r2SCAN predicts that orthorhombic ScZr₂N₂ (Immm) has an orbital-resolved DOS at E_F for Sc 3d (eV⁻¹ per Sc atom) of 0.78, an orbital-resolved DOS at E_F for Zr 4d (eV⁻¹ per Zr atom) of 0.88 and an orbital-resolved DOS at E_F for N 2p (eV⁻¹ per N atom) of 0.092.
r2SCAN gives tetragonal NiAu₂ (I4/mmm) an orbital-resolved DOS at E_F for Ni 3d (eV⁻¹ per Ni atom) of 0.96 and an orbital-resolved DOS at E_F for Au 5d (eV⁻¹ per Au atom) of 0.10.
r2SCAN gives orthorhombic LaNi₅B₂ (Immm) an orbital-resolved DOS at E_F for La 5d (eV⁻¹ per La atom) of 0.55, an orbital-resolved DOS at E_F for La 4f (eV⁻¹ per La atom) of 0.056, an orbital-resolved DOS at E_F for Ni 3d (eV⁻¹ per Ni atom) of 0.35 and an orbital-resolved DOS at E_F for B 2p (eV⁻¹ per B atom) of 0.32.
r2SCAN predicts that MoRh4Ir (Cmmm) has an orbital-resolved DOS at E_F for Mo 4d (eV⁻¹ per Mo atom) of 0.69, an orbital-resolved DOS at E_F for Rh 4d (eV⁻¹ per Rh atom) of 0.74 and an orbital-resolved DOS at E_F for Ir 5d (eV⁻¹ per Ir atom) of 0.62.
r2SCAN gives cubic Ti₆In₂H (Fm3̄m) an orbital-resolved DOS at E_F for Ti 3d (eV⁻¹ per Ti atom) of 0.97, an orbital-resolved DOS at E_F for In 5s (eV⁻¹ per In atom) of 0.011, an orbital-resolved DOS at E_F for In 5p (eV⁻¹ per In atom) of 0.26 and an orbital-resolved DOS at E_F for H 1s (eV⁻¹ per H atom) of 0.004.
r2SCAN predicts that orthorhombic BaPd₂Sn₅ (Immm) has an orbital-resolved DOS at E_F for Ba 5d (eV⁻¹ per Ba atom) of 0.30, an orbital-resolved DOS at E_F for Pd 4d (eV⁻¹ per Pd atom) of 0.24, an orbital-resolved DOS at E_F for Sn 5s (eV⁻¹ per Sn atom) of 0.11 and an orbital-resolved DOS at E_F for Sn 5p (eV⁻¹ per Sn atom) of 0.37.
r2SCAN gives BaGa7 (C2/m) an orbital-resolved DOS at E_F for Ba 5d (eV⁻¹ per Ba atom) of 0.26, an orbital-resolved DOS at E_F for Ga 4s (eV⁻¹ per Ga atom) of 0.071 and an orbital-resolved DOS at E_F for Ga 4p (eV⁻¹ per Ga atom) of 0.17.
r2SCAN gives Sc3ZrP4 (Cmmm) an orbital-resolved DOS at E_F for Sc 3d (eV⁻¹ per Sc atom) of 0.26, an orbital-resolved DOS at E_F for Zr 4d (eV⁻¹ per Zr atom) of 0.48 and an orbital-resolved DOS at E_F for P 3p (eV⁻¹ per P atom) of 0.080.
r2SCAN predicts that tetragonal Fe₄Ni₁₅Sb (P4/mmm) has an orbital-resolved DOS at E_F for Fe 3d (eV⁻¹ per Fe atom) of 0.26, an orbital-resolved DOS at E_F for Ni 3d (eV⁻¹ per Ni atom) of 0.60, an orbital-resolved DOS at E_F for Sb 5s (eV⁻¹ per Sb atom) of 0.018 and an orbital-resolved DOS at E_F for Sb 5p (eV⁻¹ per Sb atom) of 0.25.
r2SCAN gives Hf2Pd3CuAl2 (P3m1) an orbital-resolved DOS at E_F for Hf 5d (eV⁻¹ per Hf atom) of 0.65, an orbital-resolved DOS at E_F for Pd 4d (eV⁻¹ per Pd atom) of 0.14, an orbital-resolved DOS at E_F for Cu 3d (eV⁻¹ per Cu atom) of 0.10 and an orbital-resolved DOS at E_F for Al 3p (eV⁻¹ per Al atom) of 0.34.
r2SCAN predicts that orthorhombic Pd₂PtGe (Fmmm) has an orbital-resolved DOS at E_F for Pd 4d (eV⁻¹ per Pd atom) of 0.12, an orbital-resolved DOS at E_F for Pt 5d (eV⁻¹ per Pt atom) of 0.15, an orbital-resolved DOS at E_F for Ge 4s (eV⁻¹ per Ge atom) of 0.037 and an orbital-resolved DOS at E_F for Ge 4p (eV⁻¹ per Ge atom) of 0.085.
r2SCAN predicts that tetragonal Y₄ZrN₅ (I4/m) has an orbital-resolved DOS at E_F for Y 4d (eV⁻¹ per Y atom) of 0.21, an orbital-resolved DOS at E_F for Zr 4d (eV⁻¹ per Zr atom) of 0.32 and an orbital-resolved DOS at E_F for N 2p (eV⁻¹ per N atom) of 0.053.
r2SCAN gives tetragonal NbNiIrGa (I4̄m2) an orbital-resolved DOS at E_F for Nb 4d (eV⁻¹ per Nb atom) of 0.13, an orbital-resolved DOS at E_F for Ni 3d (eV⁻¹ per Ni atom) of 0.12, an orbital-resolved DOS at E_F for Ir 5d (eV⁻¹ per Ir atom) of 0.12, an orbital-resolved DOS at E_F for Ga 4s (eV⁻¹ per Ga atom) of 0.001 and an orbital-resolved DOS at E_F for Ga 4p (eV⁻¹ per Ga atom) of 0.089.
r2SCAN predicts that YAu6Ga (C2/m) has an orbital-resolved DOS at E_F for Y 4d (eV⁻¹ per Y atom) of 0.51, an orbital-resolved DOS at E_F for Au 5d (eV⁻¹ per Au atom) of 0.073, an orbital-resolved DOS at E_F for Ga 4s (eV⁻¹ per Ga atom) of 0.081 and an orbital-resolved DOS at E_F for Ga 4p (eV⁻¹ per Ga atom) of 0.42.
r2SCAN+rVV10 gives monoclinic RhAuBi₄ (C2/c) an orbital-resolved DOS at E_F for Rh 4d (eV⁻¹ per Rh atom) of 0.38, an orbital-resolved DOS at E_F for Au 5d (eV⁻¹ per Au atom) of 0.054, an orbital-resolved DOS at E_F for Bi 6s (eV⁻¹ per Bi atom) of 0.022 and an orbital-resolved DOS at E_F for Bi 6p (eV⁻¹ per Bi atom) of 0.41.
r2SCAN predicts that cubic ScTaRuRh (F4̄3m) has an orbital-resolved DOS at E_F for Sc 3d (eV⁻¹ per Sc atom) of 0.40, an orbital-resolved DOS at E_F for Ta 5d (eV⁻¹ per Ta atom) of 0.90, an orbital-resolved DOS at E_F for Ru 4d (eV⁻¹ per Ru atom) of 0.57 and an orbital-resolved DOS at E_F for Rh 4d (eV⁻¹ per Rh atom) of 0.91.
r2SCAN+rVV10 predicts that monoclinic PtSnTe₄ (P2/m) has an orbital-resolved DOS at E_F for Pt 5d (eV⁻¹ per Pt atom) of 0.17, an orbital-resolved DOS at E_F for Sn 5s (eV⁻¹ per Sn atom) of 0.13, an orbital-resolved DOS at E_F for Sn 5p (eV⁻¹ per Sn atom) of 0.050, an orbital-resolved DOS at E_F for Te 5s (eV⁻¹ per Te atom) of 0.012 and an orbital-resolved DOS at E_F for Te 5p (eV⁻¹ per Te atom) of 0.24.
r2SCAN+rVV10 predicts that tetragonal La₂NiRhBi₄ (P4̄m2) has an orbital-resolved DOS at E_F for La 5d (eV⁻¹ per La atom) of 0.62, an orbital-resolved DOS at E_F for La 4f (eV⁻¹ per La atom) of 0.10, an orbital-resolved DOS at E_F for Ni 3d (eV⁻¹ per Ni atom) of 1.13, an orbital-resolved DOS at E_F for Rh 4d (eV⁻¹ per Rh atom) of 1.10, an orbital-resolved DOS at E_F for Bi 6s (eV⁻¹ per Bi atom) of 0.026 and an orbital-resolved DOS at E_F for Bi 6p (eV⁻¹ per Bi atom) of 0.47.
r2SCAN gives orthorhombic Y₃Rh₃InSn₂ (Amm2) an orbital-resolved DOS at E_F for Y 4d (eV⁻¹ per Y atom) of 0.81, an orbital-resolved DOS at E_F for Rh 4d (eV⁻¹ per Rh atom) of 0.51, an orbital-resolved DOS at E_F for In 5s (eV⁻¹ per In atom) of 0.025, an orbital-resolved DOS at E_F for In 5p (eV⁻¹ per In atom) of 0.86, an orbital-resolved DOS at E_F for Sn 5s (eV⁻¹ per Sn atom) of 0.028 and an orbital-resolved DOS at E_F for Sn 5p (eV⁻¹ per Sn atom) of 0.61.
r2SCAN predicts that orthorhombic BaIrGa₃ (Imma) has an orbital-resolved DOS at E_F for Ba 5d (eV⁻¹ per Ba atom) of 0.14, an orbital-resolved DOS at E_F for Ir 5d (eV⁻¹ per Ir atom) of 0.38, an orbital-resolved DOS at E_F for Ga 4s (eV⁻¹ per Ga atom) of 0.028 and an orbital-resolved DOS at E_F for Ga 4p (eV⁻¹ per Ga atom) of 0.22.
r2SCAN predicts that tetragonal ScCoSi₃ (I4mm) has an orbital-resolved DOS at E_F for Sc 3d (eV⁻¹ per Sc atom) of 0.37, an orbital-resolved DOS at E_F for Co 3d (eV⁻¹ per Co atom) of 0.35 and an orbital-resolved DOS at E_F for Si 3p (eV⁻¹ per Si atom) of 0.16.
r2SCAN gives YMg4Ru (Cmmm) an orbital-resolved DOS at E_F for Y 4d (eV⁻¹ per Y atom) of 0.50 and an orbital-resolved DOS at E_F for Ru 4d (eV⁻¹ per Ru atom) of 0.66.
r2SCAN predicts that tetragonal TaPd₄Cu₃ (I4/mmm) has an orbital-resolved DOS at E_F for Ta 5d (eV⁻¹ per Ta atom) of 0.89, an orbital-resolved DOS at E_F for Pd 4d (eV⁻¹ per Pd atom) of 0.22 and an orbital-resolved DOS at E_F for Cu 3d (eV⁻¹ per Cu atom) of 0.18.
r2SCAN gives NiV2S4 (Fd-3m) an orbital-resolved DOS at E_F for Ni 3d (eV⁻¹ per Ni atom) of 0.83, an orbital-resolved DOS at E_F for V 3d (eV⁻¹ per V atom) of 1.94 and an orbital-resolved DOS at E_F for S 3p (eV⁻¹ per S atom) of 0.17.